Simulation summary

PBEsol+D3(BJ) predicts that AuNCO (space group #63) (remark: doubtful) has a direction-averaged hole mass mh (harmonic mean) of 0.487 m_e.
PBEsol predicts that Mg2CuInS4 (space group #121) has an electron effective mass of 0.18 m_e.
PBEsol predicts that IrPdO4 (space group #65) (+2.25% biaxial strain in the (001) plane) (remark: doubtful) has a volume of 11.0 Å³/atom.
DD-r²SCANH predicts that In2STe2 (space group #44) has a computed band gap Eg of 2.03 eV.